Simulation summary

r²SCAN with semicore states run on amorphous oxide with a metal composition of In:Ga:Zn = 10:1:1, In atom (bonded to 6 O at 2.15 to 2.26 Å), pristine structure from quench run 3 (remark: such values missed their lab check, which had only other elements; a learned potential made the glass) finished: nuclear quadrupole interaction constant C_Q(¹¹⁵In) = -138 MHz
B3LYP-D4/C-PCM run on sixth transition state in the aqueous cleavage of the Si-N bond of Si(CH3)(NH2)2-NHSiH3 (a cluster model of SiCN) by HF, 3 further explicit waters, etchant at 1 mol/L, associative path; at this point: H transfer finished: Si–N distance to the leaving group = 2.064 Å, modulus of the imaginary frequency ω_i = 1017 cm⁻¹
r²SCAN with half a core hole run on indium gallium oxide (amorphous, 3 In per 1 Ga), O atom (of those within 4 Å) whose 1s level changes most at an O vacancy (charge +2) (remark: such values missed their lab check; a learned potential made the glass; some sites include a lasting rearrangement of the glass) finished: average oxygen K-edge X-ray absorption threshold of 16 sites, taken where the cross section reaches 0.25 Mb with 1 eV broadening and calibration against the measured peak of ZnO = 531.55 eV, lowest O K-edge XAS onset energy among 16 sites (at a cross section of 0.25 Mb, broadened by 1 eV, aligned to the experimental ZnO peak) = 530.66 eV, onset energy E_onset of the O K absorption edge at 0.25 Mb (largest of 16 site values, 1 eV broadening, calibrated against the measured ZnO peak) = 532.28 eV, 1σ width of the distribution of O K-edge absorption onset energies over 16 sites = 0.45 eV, mean O K-edge leading-edge position at 0.25 Mb for the 5 sites with 2 In and 1 Ga in the first coordination shell (1 eV broadening, calibrated to the experimental ZnO peak position) = 531.66 eV, mean O K-edge leading-edge position at 0.25 Mb for the 4 sites with 3 In and 1 Ga in the first coordination shell (1 eV broadening, calibrated to the experimental ZnO peak position) = 531.74 eV
RPBE run on single Cu adatom on the W(211) surface (remark: the same calculation in r2SCAN+rVV10 missed its lab check on barriers) finished: minimum activation energy for surface diffusion by hopping = 0.296 eV, hopping barrier in the direction with the second-lowest diffusion barrier = 0.675 eV
BEEF-vdW on rescaled rev-vdW-DF2 geometries run on Ni in place of one Al atom 2.3 Å below the Al-terminated θ-CuAl2(001) surface (remark: the same calculation in rev-vdW-DF2 missed its lab check on pure metals) finished: formation energy of substitutional Ni with respect to elemental solid Al and ferromagnetic bulk Ni = -0.18 eV, energy of segregation from the corresponding site 4.7 Å deep to this site (negative if favorable) = -0.08 eV
HSE run on α-quartz SiO2, nearest-neighbor V_O–C_Si pair, charge -1, spin 1/2, about C1 symmetry, nucleus: Si with 5 O at 1.64 to 1.88 Å, 2.79 Å from the atom with the most spin finished: N↑ − N↓ in the atom's Voronoi cell = 0.017 electrons, atomic s spin population ρ_s (PAW sphere) = 0.008 electrons, spin-up minus spin-down p occupation in the atom's PAW sphere = 0.009 electrons, d-orbital spin population in the atom's PAW sphere = 0.002 electrons
r²SCAN+rVV10 run on a free-standing (0001) film of 8 cation layers cut from α (corundum, R-3c) Ga2O3, indexed on a 5.0 × 5.0 × 13.4 Å cell, bare (remark: this method missed its lab check) finished: relative change in interlayer spacing from the bulk value for cation layers 1 and 2 (layer 1 at the surface, mean of the two faces) = -20.6 %, relative change in interlayer spacing from the bulk value for cation layers 2 and 3 (layer 1 at the surface, mean of the two faces) = 2.8 %, relative change in interlayer spacing from the bulk value for cation layers 3 and 4 (layer 1 at the surface, mean of the two faces) = 0.8 %, relative change in interlayer spacing from the bulk value for cation layers 4 and 5 (layer 1 at the surface, mean of the two faces) = -0.7 %
transition-state theory on r²SCAN+rVV10 run on amorphous SiOₓ with x = 1.5 (modelled as Si44O66), reaction Si-O + H2O → Si-OH + H-O of one molecule with one Si-O bond, at one 1.64 Å bond picked as typical, with the attacked Si bonded to 4 O, and the leaving O to 2 Si at an angle of 124° to the bond (remark: not checked against measurements; the glass is a bond-switching model; may be several orders of magnitude too high; the highest of 2 saddles; a higher saddle may lie on the way; no tunnelling or back reaction) finished: log10 of the reaction rate constant k in s⁻¹ at 25 °C, starting from the molecular precursor state beside the bond = -22.1, log10 of the reaction rate per bond in s⁻¹ at 25 °C, in equilibrium with the gas at 1 bar = -22.1
LAK + Boltzmann transport with a constant mean free path run on Sc2Ni in Fd-3m, r2SCAN structure (remark: the same calculation in r2SCAN missed its lab check) finished: ordinary Hall effect (OHE) coefficient at 295 K (weak field, negative for electrons) = 1.46 ×10⁻¹⁰ m³/C
ωB97M-V//ωB97X-D3(BJ) run on the gas-phase oxidative addition Rh(C2H4)2(acac) + H2O → RhH(C2H4)2(acac)(OH), acac: acetylacetonate (remark: this method missed its lab check on transition metals' reaction enthalpies) finished: molar reaction enthalpy Δ_rH at T = 298 K = 100.2 kJ mol⁻¹, Gibbs free energy of the products relative to the reactants at 100 °C and 1 bar = 147.7 kJ mol⁻¹, Gibbs free energy of the products relative to the reactants at 200 °C and 1 bar = 160.4 kJ mol⁻¹, Gibbs free energy of the products relative to the reactants at 300 °C and 1 bar = 172.9 kJ mol⁻¹, Gibbs free energy of the products relative to the reactants at 400 °C and 1 bar = 185.3 kJ mol⁻¹
r²SCAN-D4//ωB97X-D3(BJ) run on the gas-phase dissociative ionization e⁻ + Hdmae → (CH3)2NCH2CH2⁺ (rearranged) + OH + 2 e⁻, parent molecule: 2-dimethylaminoethanol finished: 0 K thermochemical threshold energy = 8.59 eV
LAK on r²SCAN geometries run on amorphous InGaZnO4 with a low mass density of 5.24 g cm⁻³, O atom (bonded to 1 In and 2 Zn; to 1 In and 3 Zn without the defect; 3.31 Å from the defect) at an O vacancy (charge +2; the missing O was bonded to 2 In and 2 Zn; nearest metals Zn at 2.3 Å, In at 2.5 Å, Zn at 3.1 Å, Ga at 3.3 Å and In at 3.3 Å) (remark: such values missed their lab check; a learned potential made the glass) finished: C_Q (e²qQ/h) of ¹⁷O = 4.22 MHz
r²SCAN run on wurtzite GaN in P63mc, interstitial Ir, in its lowest form at each charge (remark: not checked against measurements) finished: V_rel (q = 0) = 23.3 Å3, slope of the defect formation energy versus biaxial strain in the (001) plane (tensile positive) for charge state 0 = -441 meV/%, rate of change of the formation energy with uniaxial-stress tensile strain along [100], q = 0, lowest value over orientations = -183 meV/%, strain derivative of the defect formation energy for uniaxial stress along [100] (tensile strain positive), charge state 0, maximum over defect orientations = -81 meV/%
a collision-limit estimate on PBE0-D3(BJ) run on the gas-phase reaction [Lu(OEt)3]2 → 2 Lu(OEt)3 (remark: not checked against measurements) finished: upper bound on log10(k∞/s⁻¹) at 200 °C = -8.8, upper bound on log10(k∞/s⁻¹) at 300 °C = -3.1, upper bound on log10(k∞/s⁻¹) at 400 °C = 0.9
RPBE + Boltzmann transport with electron-phonon scattering run on hexagonal PdBi in P6_3/mmc (remark: the same calculation in r2SCAN missed its lab check on Hall coefficients for a constant mean free path) finished: weak-field ordinary Hall coefficient at 295 K with the magnetic field along the a axis = -1.10 ×10⁻¹⁰ m³/C, low-field ordinary Hall coefficient R_H at 295 K for B ∥ c = -2.03 ×10⁻¹⁰ m³/C, low-field ordinary Hall constant at 295 K, averaged over field directions (positive if hole-like) = -1.41 ×10⁻¹⁰ m³/C, 295 K Hall mobility calculated from directional means (phonon scattering only) = 11 cm2/V·s
ωB97M-V without VV10//ωB97X-D3(BJ) run on gaseous MoCl5, name: molybdenum pentachloride (remark: not checked against measurements) finished: mean static electronic polarisability = 18.4 Å3
r²SCAN+rVV10 run on Nb(110) with 3.3×10¹⁴ F/cm² on its terrace, etch step *NbOF2 + *F → NbOF3(g) (the Nb is an adatom, and takes F from the terrace), cell area 1.23 nm² (remark: its electronic state is in doubt) finished: Bader charge on the reacting F atom in the transition state = -0.77 e
HSE run on wurtzite AlN, Ge_N defect, most stable geometry for each charge state (remark: not checked against measurements) finished: relaxation volume ΔV_rel of the -1 charge state, Fermi energy at the valence band edge = 20.1 Å3, charge-state -1 relaxation volume, Fermi level pinned to the conduction band edge = 13.1 Å3, dΔE_f/dε for (001) in-plane biaxial strain (positive in tension), q = -1, ε_F = 0 at the VBM = -512 meV/%, strain coefficient of the formation energy for uniaxial stress along [100], tension positive, charge state q = -1, E_F = VBM = -182 meV/%
r²SCAN+rVV10 run on HfO2 in the tetragonal P42/nmc structure with In replacing 6.25% of the cations, charge-balanced by vacancies on 1.56% of the O sites, +2% biaxial strain relative to the polar phase's (111) plane, lowest-energy orientation for this phase, one Hf30In2O63 SQS cell (remark: the tetragonal cell is distorted, and is tetragonal only on average) finished: ρ = 10.135 g cm⁻³, effective frequency of the polar lattice vibrations = 229 cm⁻¹
harmonic transition-state theory on rev-vdW-DF2 run on the reaction AlFI3* → AlFI2* + I* on Al/Rh-terminated RhAl(110) (remark: this method missed its lab check on barriers; a bond is so stretched that an adsorbate may be little more than its pieces; the barrier may be too low, as DFT didn't follow the whole path) finished: 300 °C reverse rate constant per site at unit coverages, log10(k/s⁻¹) = 6.0
rev-vdW-DF2//r²SCAN+rVV10 run on amorphous Si3N4 with 4.3 NH2 and 4.3 NH per nm², reaction Ru(tmm)(CO)3 → Ru(tmm)(CO)2* + CO (Ru(tmm)(CO)3 = tricarbonyl(trimethylenemethane)ruthenium) at a full inhibitor layer of butylamine (bound by BuNH2 → C4H11N*; 1.7 per nm²), less one molecule per cell,, 1.16 nm² cell (remark: not checked against measurements; its edge-sharing tetrahedra may be unusually reactive; one patch of a glass that a learned potential made; other bonds change too; the slab has a lower form) finished: reaction energy from the separated reactants to the adsorbed products = 0.26 eV, reaction energy from the separated reactants to the separated products = 0.48 eV
LDA on r²SCAN geometries run on Ge in Fd-3m, slip by 1/2[1-10] on (111), in the shuffle set, with 10×10²⁰ free holes per cm³ (remark: not checked against measurements) finished: unstable stacking fault energy γ_usf with in-plane relaxation also allowed = 1197 mJ/m²
optB88-vdW//rev-vdW-DF2 run on surface reaction TaH(CH3)3Cl* + H* → Ta(CH3)3Cl* + H2* on the Al-terminated Al3Ta(110) surface (remark: the same calculation in rev-vdW-DF2 missed its lab check; the saddle is only one stage's, and another may be higher; DFT didn't follow the whole path) finished: activation energy E_a (reference: reactants adsorbed separately) = 0.87 eV
r²SCAN ΔSCF run on TiN(111)–Hf0.5Zr0.5O2–TiN(111) sandwich structure with Hf0.5Zr0.5O2 in the orthorhombic phase, added Al atom (bonded to 2 N at 1.98 to 2.29 Å, 2 Ti at 2.98 to 3.10 Å and 2 Zr at 2.99 to 3.12 Å; in the electrode's outer plane that the polarization points towards) at Al on Ti's site (in the electrode's outer plane that the polarization points towards) in a stack (remark: atoms' shifts narrowly missed their lab check; one small model of the interface; includes a wider rearrangement of the stack; atoms move off their sites; the stack's own moments are left out; the oxide's binding energies are probably too high) finished: Al 2p CEBE (zero at E_F, scale calibrated to one measured line) = 73.28 eV